Calculated properties

Task: estimate the DFT-r2SCAN result for rhombohedral Ac3 O8 Pu1 Rb3 (space group R-3m).
Answer: heat of formation -2.89 eV per atom

Task: estimate the DFT-r2SCAN result for La3Cu2Ga7 (space group R-3m).
Answer: heat of formation -0.56 eV per atom

Q: What does r2SCAN+rVV10 give for rhombohedral Np3 Rb3 S8 Ti1 (space group R-3m)?
A: The heat of formation is -1.81 eV per atom.

Q: What does r2SCAN+U give for tetragonal Ac1 Mo2 O8 Sr1 (space group I-4m2)?
A: The heat of formation is -2.70 eV per atom.

Task: estimate the DFT-r2SCAN result for orthorhombic B1 Ga1 O4 Sn1 (space group Pnma).
Answer: heat of formation -2.09 eV per atom

Q: What does r2SCAN+U give for triclinic Co3 Cu1 F12 Tl2 (space group P1)?
A: The heat of formation is -2.12 eV per atom.

Q: What does DFT-r2SCAN give for cubic C1 Ti3 Tl1 (space group Pm-3m)?
A: The heat of formation is -0.53 eV per atom.

Task: estimate the DFT-r2SCAN result for TaNi14Si (space group P4/mmm).
Answer: heat of formation -0.14 eV per atom